DFT results

| formula | theory | remark | result |
|---|---|---|---|
| crystalline V₃Al/a-HfO₂ gate stack, with 7 interfacial O atoms per nm² | r2SCAN with HSE06 band edges | a learned potential made the glass; doubtful | hole injection barrier 4.016 eV |
| BaNb₄O₆ (100)/MoP (10-11) interface | r2SCAN+rVV10 | - | work per unit area to separate the interface into two free surfaces 3.27 J/m^2; shortest film–substrate distance 2.28 Å; contact potential difference V_CPD -1.06 eV |
| PrH₂ (111)/TmTl (111) interface | r2SCAN+rVV10 | - | work per unit area to separate the interface into two free surfaces 1.37 J/m^2; shortest film–substrate distance 2.25 Å; contact potential difference V_CPD -1.41 eV |
| ZrIr₃ (110)/CdP₂ (100) interface | r2SCAN+rVV10 | - | shortest film–substrate distance 2.23 Å; dipole-induced potential shift at the interface 0.94 eV |